Calculated properties

Formula  Symmetry  System  Method  Computed electronic band gap [eV]  observed
C8H16N2O8S2  P-1  at 6 GPa  DD-r2SCANH  5.98  -
NiAg9Ta2  P4/mmm  -  r2SCAN+rVV10  0.00  -
In4CuO7  C2/m  on the lattice of Y4CuO7  r2SCAN+rVV10  0.00  -
Pb8S5SeTe2  P2/m  +3% uniaxial strain along [001]  HSE  0.46  -
Ga4InHgS8  P-42m  on the lattice of HgInGa4Se8  BEEF-vdW  0.00  -
2H-copper aluminum dioxide  P63/mmc  -  LDA  2.13  -
CeNF  R-3m  +1.8% shear strain between [1-100] and [0001]  HSE  2.19  -
hafnium oxysulfide  P213  -1.5% uniaxial strain along [001]  r²SCAN  3.21  -
C4Cl4S3  P-1  at 4.5 GPa  HSE06+D3(BJ)  2.61  -
marcasite iron ditelluride  -  -  HSE  1.10  band gap 0.92 eV (marcasite, polycrystal, thermal gap, from data above 600 K)
AuRhTa12Sb2  Pmm2  +1.6% biaxial strain in the (001) plane  HSE  0.00  -
Bi4Au4Ba  I4/m  -  GGA-PBEsol  0.00  -
CoHfSi  Pnma  -  r²SCAN  0.00  -
B20 chromium monogermanide  P213  +0.75% uniaxial strain along [111]  rev-vdW-DF2  0.00  -
cadmium diarsenide  I4122  +2% biaxial strain in the (110) plane, other dimensions held  r2SCAN+D3(BJ)  0.46  unstrained CdAs2 (tetragonal, I4122): band gap 1.0 eV
Hg2CdS2Se  R3m  -1.5% biaxial strain in the (0001) plane  HSE12s  0.73  -